formula & symmetry & system & theory & work function [eV] \\
\hline
BaPd2GaSb (100) surface & No. 129 & t_film = 9.3 Å & HSE & 3.54 \\
TlSe-type InGaSe2 (100) surface & - & t_film = 8.1 Å & r²SCAN & 5.13 \\
Ti4MnRh3 (110) surface & No. 123 & t_film = 8.4 Å & r²SCAN & 4.38 \\
Ag6Cu (11-20) surface & No. 166 & t_film = 7.1 Å & HISS & 4.05 \\
TaMoSe4 & No. 6 & 2D sheet, 1 layer thick & r2SCAN+D3(BJ)-ATM+SOC & 5.57 \\
SrNiSi (001) surface & No. 198 & t_film = 9.4 Å & DFT-LDA & 2.79 \\
TiNb2Mn3 (110) surface & No. 123 & t_film = 6.4 Å & GGA-PBEsol & 4.60 \\
La2Pd6Sn (10-11) surface & No. 164 & t_film = 15.4 Å & r2SCAN+D3(BJ)-ATM & 2.76 \\